{"compound": "Y6PbSn", "space_group": "P4/mmm", "method": "DFT (r2SCAN)", "enthalpy of formation [eV/atom]": -0.38}